{"compound": "isolated Au adatom on Ru(0001) under 3% biaxial tensile strain", "method": "r²SCAN+rVV10", "remark": "not checked against measurements", "Ed (hopping, easiest direction) [eV]": 0.122}
{"compound": "Bi_1 on Cu(110)", "method": "RPBE", "remark": "the same calculation in r2SCAN+rVV10 missed its lab check on barriers", "Ed (hopping, easiest direction) [eV]": 0.263, "hopping diffusion barrier along the second easiest direction [eV]": 1.168}
{"compound": "isolated Ni adatom on the clean p(2×2) buckled-dimer Si(100) surface", "method": "rev-vdW-DF2", "remark": "the same calculation in r2SCAN+rVV10 missed its lab check on barriers; the adatom is metastable, as it's lower once it enters or rearranges the surface; it may sink or react before it hops; it lies within the top layers, so is no ordinary adatom", "Ed (hopping, easiest direction) [eV]": 0.560}
{"compound": "individual Au adatom on the (2×1) reconstruction of Ge(100) with all dimer atoms singly H-terminated", "method": "rev-vdW-DF2", "remark": "the same calculation in r2SCAN+rVV10 missed its lab check on barriers; the adatom is metastable, as it's lower once it enters or rearranges the surface; it may sink or react before it hops; it has partly or wholly broken a bond of the surface", "Ed (hopping, easiest direction) [eV]": 0.609, "hopping diffusion barrier along the second easiest direction [eV]": 0.757}
{"compound": "single Na adatom on monolayer WSe2", "method": "rev-vdW-DF2", "remark": "the same calculation in r2SCAN+rVV10 missed its lab check on barriers", "Ed (hopping, easiest direction) [eV]": 0.047}
{"compound": "single Fe atom adsorbed on monolayer 1T-PtSe2", "method": "rev-vdW-DF2", "remark": "the same calculation in r2SCAN+rVV10 missed its lab check on barriers", "Ed (hopping, easiest direction) [eV]": 0.538}
{"compound": "isolated W adatom on Ta(110) with 25% Bi in the top layer", "method": "PBEsol", "remark": "not checked against measurements; the adatom is metastable, as it's lower once it enters or rearranges the surface; it may sink or react before it hops; probably depends on the cell's size; the added element's arrangement is assumed", "Ed (hopping, easiest direction) [eV]": 1.115, "activation energy for adatom exchange with a surface atom [eV]": 0.319}
{"compound": "isolated Ta adatom on Ir(111) under 3% biaxial tensile strain", "method": "PBEsol", "remark": "not checked against measurements", "Ed (hopping, easiest direction) [eV]": 0.596}
{"compound": "isolated Au adatom on Rh(111) under 1.5% biaxial tensile strain", "method": "PBEsol", "remark": "not checked against measurements", "Ed (hopping, easiest direction) [eV]": 0.144}
{"compound": "adsorbed Hf monomer on the clean (0001) surface of beta-Si3N4", "method": "PBEsol", "remark": "the same calculation in r2SCAN+rVV10 missed its lab check on barriers; the adatom is metastable, as it's lower once it enters or rearranges the surface; it may sink or react before it hops; the surface is metastable, as it has a lower form", "Ed (hopping, easiest direction) [eV]": 2.743}
{"compound": "a single Rh adatom on Mo(211)", "method": "PBEsol", "remark": "the same calculation in r2SCAN+rVV10 missed its lab check on barriers", "Ed (hopping, easiest direction) [eV]": 0.447, "hopping diffusion barrier along the second easiest direction [eV]": 1.661, "activation energy for adatom exchange with a surface atom [eV]": 1.471}
{"compound": "Ge_1 on W(110)", "method": "RPBE", "remark": "the same calculation in r2SCAN+rVV10 missed its lab check on barriers", "Ed (hopping, easiest direction) [eV]": 0.586}
{"compound": "single Hf atom adsorbed on monolayer 1T-SnS2", "method": "rev-vdW-DF2", "remark": "the same calculation in r2SCAN+rVV10 missed its lab check on barriers", "Ed (hopping, easiest direction) [eV]": 0.832}
{"compound": "single Ge adatom on a clean TiN(111) slab terminated by Ti", "method": "r²SCAN+rVV10", "remark": "this method missed its lab check on barriers; the program warned about an electronic state; the slab's magnetism may be an artefact", "Ed (hopping, easiest direction) [eV]": 0.237}
{"compound": "isolated Mo adatom on Ag(111) under 1.5% biaxial tensile strain", "method": "PBEsol", "remark": "not checked against measurements", "Ed (hopping, easiest direction) [eV]": 0.037}
{"compound": "one Ag adatom on 4H-polytype SiC(0001) with every top Si capped by one H", "method": "PBEsol", "remark": "the same calculation in r2SCAN+rVV10 missed its lab check on barriers", "Ed (hopping, easiest direction) [eV]": 0.045}
{"compound": "lone Re ad-atom directly on GaN(10-10), with no layer in between", "method": "PBEsol", "remark": "the same calculation in r2SCAN+rVV10 missed its lab check on barriers; the adatom is metastable, as it's lower once it enters or rearranges the surface; assumes that the spin changes freely along the path", "Ed (hopping, easiest direction) [eV]": 1.214, "hopping diffusion barrier along the second easiest direction [eV]": 2.780}
{"compound": "a single Cu adatom on Al(111) with Ta in a quarter of its top layer", "method": "RPBE", "remark": "not checked against measurements; the adatom is metastable, as it's lower once it enters or rearranges the surface; the added element's arrangement is assumed", "Ed (hopping, easiest direction) [eV]": 0.272}
{"compound": "a single Mn adatom on V(110)", "method": "RPBE", "remark": "the same calculation in r2SCAN+rVV10 missed its lab check on barriers; the program warned about an electronic state; functionals disagree on its spin; the slab's magnetism may be an artefact", "Ed (hopping, easiest direction) [eV]": 0.199}
{"compound": "a single In adatom on Fe(100)", "method": "RPBE", "remark": "the same calculation in r2SCAN+rVV10 missed its lab check on barriers", "Ed (hopping, easiest direction) [eV]": 0.318, "activation energy for adatom exchange with a surface atom [eV]": 0.627}
{"compound": "Y_1 on Pd(111)", "method": "PBEsol", "remark": "the same calculation in r2SCAN+rVV10 missed its lab check on barriers", "Ed (hopping, easiest direction) [eV]": 0.115}
{"compound": "a single Pd adatom on Mg(0001)", "method": "PBEsol", "remark": "the same calculation in r2SCAN+rVV10 missed its lab check on barriers", "Ed (hopping, easiest direction) [eV]": 0.112}
{"compound": "a single Ir adatom on Zn(0001)", "method": "PBEsol", "remark": "the same calculation in r2SCAN+rVV10 missed its lab check on barriers; the adatom is metastable, as it's lower once it enters or rearranges the surface; the adatom is partly embedded, or the surface buckles under it", "Ed (hopping, easiest direction) [eV]": 0.669}
{"compound": "single N atom adsorbed on monolayer 1T-HfS2", "method": "PBEsol", "remark": "the same calculation in r2SCAN+rVV10 missed its lab check on barriers; the adatom is metastable, as it's lower once it enters or rearranges the surface; it may sink or react before it hops", "Ed (hopping, easiest direction) [eV]": 1.307}